| formula | case | functional | remark | result |
|---|---|---|---|---|
| low-quartz SiO2 (0001) surface covered with geminal silanols at 9.7 OH groups per nm² | etch step (*O)2SiF2 + HCl(g) + NH3(g) → (*O)SiClF2 + *OH + NH3(g) (HCl breaking the Si-O back bond, with NH3 as the proton's relay), 1.44 nm² cell | rev-vdW-DF2//r2SCAN+rVV10 | not checked against measurements; a proton is already shared or passed in the adsorbed state | ΔE_ads of the co-adsorbed reactant pair (negative if favorable) -1.51 eV |
| (0001) β-Si3N4 bearing 6.0 Si-H bonds and 6.0 NH groups per nm² | etch step (*N)2(*NH)SiH + HF(g) + NH3(g) → (*N)2(*NH)SiF + H2(g) + NH3(g) (HF replacing H, with NH3 as the proton's relay), 1.50 nm² cell | HSE06-D3(BJ)//r2SCAN+rVV10 | not checked against measurements | ΔE_ads of the co-adsorbed reactant pair (negative if favorable) -1.11 eV; energy of the separated products relative to the separated reactants -1.42 eV; reaction energy ΔEr (free reactants to adsorbed products, desorption excluded) -1.80 eV; energy change on desorption of both gaseous product molecules 0.39 eV |